NpAsTe [P4/nmm] was studied in DFT (PBEsol), where its density equals 10.25 g/cm^3, its average nearest-neighbor distance ⟨dNN⟩ equals 2.961 angstrom, its lattice parameter a equals 4.049 angstrom, its unit cell dimension c equals 8.688 angstrom and its mean distance d_avg of the 5 nearest atoms from the Te site equals 3.098 angstrom. Measurements on it find a = 4.23, c = 8.982 Å (ZrSiS type).
LiHfCoGe [F-43m] was studied in DFT (PBEsol), where its density equals 10.05 g/cm^3, its average nearest-neighbor distance ⟨dNN⟩ equals 2.572 angstrom, its lattice parameter a equals 5.940 angstrom and its mean distance d_avg of the 8 nearest atoms from the Co site equals 2.572 angstrom.
Within DFT (r2SCAN), Ba3LiMg4 [P4/mmm] is found to have a density of 2.930 g/cm^3, an average nearest-neighbor distance ⟨dNN⟩ of 3.526 angstrom, a lattice parameter a of 4.066 angstrom, a unit cell dimension c of 17.69 angstrom and a mean distance d_avg of the 8 nearest atoms from the Li site of 3.272 angstrom.
Within DFT (r2SCAN), MnFe2PdCo2 [P4mm] is found to have a density of 8.621 g/cm^3, an average nearest-neighbor distance ⟨dNN⟩ of 2.492 angstrom, a lattice parameter a of 2.894 angstrom, a unit cell dimension c of 8.988 angstrom and a mean distance d_avg of the 12 nearest atoms from the Co site of 2.610 angstrom.
C2H4Sb4 [Cc] was studied in HSE06+D3, where its density equals 4.208 g/cm^3, its average nearest-neighbor distance ⟨dNN⟩ equals 1.662 angstrom, its lattice parameter a equals 6.881 angstrom, its b lattice parameter equals 16.19 angstrom, its unit cell dimension c equals 7.436 angstrom and its interaxial angle β in the conventional cell equals 101.0 deg.
CuFe2Si [Fm-3m] was studied in DFT (PBEsol), where its density equals 7.912 g/cm^3, its average nearest-neighbor distance ⟨dNN⟩ equals 2.402 angstrom, its lattice parameter a equals 5.547 angstrom and its mean distance d_avg of the 8 nearest atoms from the Cu site equals 2.402 angstrom.
Y4Pb5Ge [C2/m] was studied in DFT (r2SCAN), where its density equals 8.589 g/cm^3, its average nearest-neighbor distance ⟨dNN⟩ equals 3.024 angstrom, its lattice parameter a equals 8.831 angstrom, its b lattice parameter equals 8.867 angstrom, its unit cell dimension c equals 8.124 angstrom and its interaxial angle β in the conventional cell equals 117.1 deg.
AuSn [P4/mmm] was studied in DFT (PBEsol), where its density equals 12.37 g/cm^3, its average nearest-neighbor distance ⟨dNN⟩ equals 3.020 angstrom, its lattice parameter a equals 3.527 angstrom, its unit cell dimension c equals 3.408 angstrom and its mean distance d_avg of the 12 nearest atoms from the Sn site equals 3.169 angstrom. In experiments on AuSn (NiAs type, P63/mmc), the density is 11.6 g/cm³.